Q: What does BEEF-vdW give for PdCo₃Fe₄B₄ [Amm2, no. 38]?
A: The magnetic moment is 0.87 μ_B/atom.

Q: What does r2SCAN+D3(BJ) give for Bi₄SrO₆Br₂ [I4/mmm, no. 139]?
A: The formation energy is -1.61 eV atom⁻¹.

Q: What does DD-RSH-CAM give for C₄₆H₄₄N₆Se₂ [P1̄, no. 2]?
A: The calculated electronic band gap is 1.80 eV.

Q: What does HSE06+D3(BJ) give for Ta2WZrSe8 [P-6m2] (remark: doubtful: it includes the strain energy of another functional's geometry)?
A: The formation energy is -0.90 eV atom⁻¹.